DFT results

ωB97X-D3(BJ) gives the oxidative addition reaction Cu(acac)(g) + HI(g) → CuH(acac)I(g) (acac: acetylacetonate) a Hirshfeld stockholder charge of the first reactant's copper atom of 0.41 e, an I–H interatomic distance for the bond undergoing reaction in the second reactant of 1.61 angstrom, a Mayer bond order of the reacting I-H bond in the second reactant of 0.99 and an iodine partial charge in reactant 2 (Hirshfeld scheme) of -0.06 e.